1. BaBiPo8 (R-3m, no. 166): r2SCAN+rVV10, for the best-conducting or the mean polarisation energy of the lowest-lying plasmon mode for the most conducting or the mean polarization 12.66 eV